In experiments on Al2O3(H2O) (boehmite, Cmcm), the formation enthalpy is -1980.7 kJ/mol, or -2.5661 eV/atom (298 K). Calculations on aluminum oxyhydroxide (P63mc) with r²SCAN+rVV10 yield a formation energy per atom of -2.52 eV per atom.

With r²SCAN+rVV10, we obtain for BaCu2Te2 (Pnma) a formation energy per atom of -0.86 eV per atom.

With r2SCAN meta-GGA, we obtain for CaCdBe(SO4)F4 (Amm2) a formation energy per atom of -2.70 eV per atom.

Calculations on Sc6SbSe3 (P21/m) with r2SCAN meta-GGA yield a formation energy per atom of -1.28 eV per atom.

With r2SCAN meta-GGA, we obtain for Hf5NbC6 (C2/m) a formation energy per atom of -1.03 eV per atom.

Calculations on Ag2CuNbTe4 (P-42m) with r²SCAN+rVV10 yield a formation energy per atom of -0.28 eV per atom.

Calculations on Ba4MgHf3O11 (Pmmm) with r2SCAN meta-GGA yield a formation energy per atom of -3.42 eV per atom.

In experiments on BaO (NaCl type, Fm-3m), the formation enthalpy is -553.5 kJ/mol (298 K). Calculations on NiAs-type barium oxide with r²SCAN+rVV10 yield a formation energy per atom of -2.71 eV per atom.

With r²SCAN+rVV10, we obtain for OsAlSb (Cmce) a formation energy per atom of -0.01 eV per atom.

Calculations on LiCa3ErO5 (P21) with r2SCAN meta-GGA yield a formation energy per atom of -3.20 eV per atom.

With r2SCAN meta-GGA, we obtain for BaLaPd6 (P4/mmm) a formation energy per atom of -0.56 eV per atom.

Calculations on CaScAl3O7 (P21/c) with HSE06 hybrid DFT yield a formation energy per atom of -3.25 eV per atom.